| Crystal | Symmetry | Case | Functional | Remark | Result |
|---|---|---|---|---|---|
| alpha-Ga$_2$O$_3$ | - | substitutional carbon on the gallium site | HSE06 | - | distance from the C atom to its nearest neighbour, O (charge +1) 1.29 Å; displacement of the C atom from the lattice site (charge +1) 0.82 Å |
| monoclinic ZrO2 | P21/c | C on O's site, on the 4e site with 3 Zr + 1 O neighbours at a mean 2.21 Å | HSE06 | this charge state isn't settled | distance from the C atom to its nearest neighbour, O (charge +6) 1.26 Å; displacement of the C atom from the lattice site (charge +6) 2.13 Å; distance from the C atom to its nearest neighbour, O (charge +4) 1.30 Å; displacement of the C atom from the lattice site (charge +4) 1.19 Å; distance from the C atom to its nearest neighbour, O (charge +3) 1.37 Å; displacement of the C atom from the lattice site (charge +3) 1.04 Å |
| cubic Sc$_2$O$_3$ | - | substitutional carbon on the oxygen site | r2SCAN | this charge state isn't settled | distance from the C atom to its nearest neighbour, O (charge +1) 1.42 Å; displacement of the C atom from the lattice site (charge +1) 0.78 Å |
| hexagonal La2O3 | P-3m1 | C on O's site, on the 1a site with 6 La + 6 O neighbours at a mean 2.94 Å | DD-RSH-CAM | - | distance from the C atom to its nearest neighbour, O (charge +6) 1.26 Å; displacement of the C atom from the lattice site (charge +6) 0.76 Å; distance from the C atom to its nearest neighbour, O (charge +4) 1.29 Å; displacement of the C atom from the lattice site (charge +4) 0.38 Å; distance from the C atom to its nearest neighbour, O (charge +2) 1.32 Å; displacement of the C atom from the lattice site (charge +2) 0.04 Å |
| tetragonal TiPbO$_3$ | - | substitutional carbon on the oxygen site, Wyckoff position 2c, coordinated by 2 Ti at an average distance of 1.97 Å | HSE06 | - | distance from the C atom to its nearest neighbour, O (charge +4) 1.27 Å; displacement of the C atom from the lattice site (charge +4) 0.87 Å; distance from the C atom to its nearest neighbour, Ti (charge -2) 1.97 Å; displacement of the C atom from the lattice site (charge -2) 0.14 Å |
| Pb2ZrTiO6 | R3m | C on O's site, on the 9b site with 1 Zr + 1 Ti + 1 Pb neighbours at a mean 2.19 Å | r2SCAN | - | distance from the C atom to its nearest neighbour, O (charge +6) 1.28 Å; displacement of the C atom from the lattice site (charge +6) 2.14 Å; distance from the C atom to its nearest neighbour, Ti (charge -2) 1.97 Å; displacement of the C atom from the lattice site (charge -2) 0.08 Å |
| normal spinel Al$_2$MgO$_4$ | - | substitutional carbon on the magnesium site | HSE06 | - | distance from the C atom to its nearest neighbour, O (charge +2) 1.29 Å; displacement of the C atom from the lattice site (charge +2) 0.67 Å; distance from the C atom to its nearest neighbour, O (charge 0) 1.35 Å; displacement of the C atom from the lattice site (charge 0) 1.25 Å; distance from the C atom to its nearest neighbour, O (charge -1) 1.21 Å; displacement of the C atom from the lattice site (charge -1) 1.49 Å |
| cubic TiSrO$_3$ | Pm$\bar{3}$m | substitutional carbon on the titanium site | r2SCAN | - | distance from the C atom to its nearest neighbour, O (charge +4) 1.29 Å; displacement of the C atom from the lattice site (charge +4) 1.05 Å; distance from the C atom to its nearest neighbour, O (charge 0) 1.29 Å; displacement of the C atom from the lattice site (charge 0) 1.03 Å |
| rhombohedral BaTiO3 | R3m | C on Ba's site | HSE06 | - | distance from the C atom to its nearest neighbour, O (charge +2) 1.27 Å; displacement of the C atom from the lattice site (charge +2) 1.77 Å; distance from the C atom to its nearest neighbour, O (charge +1) 1.27 Å; displacement of the C atom from the lattice site (charge +1) 1.75 Å; distance from the C atom to its nearest neighbour, O (charge 0) 1.35 Å; displacement of the C atom from the lattice site (charge 0) 1.36 Å |
| HfSiO$_4$ | I4$_1$/amd | substitutional carbon on the silicon site | DD-RSH-CAM | this charge state isn't settled | distance from the C atom to its nearest neighbour, O (charge +2) 1.24 Å; displacement of the C atom from the lattice site (charge +2) 0.52 Å; distance from the C atom to its nearest neighbour, O (charge +1) 1.27 Å; displacement of the C atom from the lattice site (charge +1) 0.61 Å; distance from the C atom to its nearest neighbour, O (charge 0) 1.40 Å; displacement of the C atom from the lattice site (charge 0) 0.00 Å |
| HfZrO4 | P-1 | C on Zr's site, an ordered alloy | r2SCAN | this charge state isn't settled | distance from the C atom to its nearest neighbour, O (charge +4) 1.29 Å; displacement of the C atom from the lattice site (charge +4) 1.43 Å; distance from the C atom to its nearest neighbour, O (charge +3) 1.28 Å; displacement of the C atom from the lattice site (charge +3) 1.38 Å; distance from the C atom to its nearest neighbour, O (charge +1) 1.28 Å; displacement of the C atom from the lattice site (charge +1) 1.30 Å |
| rutile SnO$_2$ | - | carbon interstitial | DD-RSH-CAM | this charge state isn't settled | distance from the C atom to its nearest neighbour, O (charge +4) 1.27 Å; distance from the C atom to its nearest neighbour, O (charge +2) 1.41 Å |
| WO$_3$ | P2$_1$/c | substitutional carbon on the oxygen site, site 4e (2 × W, mean bond length 1.97 Å) | HSE06 | this charge state isn't settled | distance from the C atom to its nearest neighbour, O (charge +6) 1.27 Å; displacement of the C atom from the lattice site (charge +6) 2.50 Å; distance from the C atom to its nearest neighbour, O (charge +5) 1.27 Å; displacement of the C atom from the lattice site (charge +5) 2.50 Å |
| YAG (Al$_5$Y$_3$O$_{12}$) | Ia$\bar{3}$d | substitutional carbon on the aluminum site, at the 24d position, 4 × O at ⟨d⟩ = 1.77 Å | r2SCAN | - | distance from the C atom to its nearest neighbour, O (charge -1) 1.33 Å; displacement of the C atom from the lattice site (charge -1) 1.26 Å |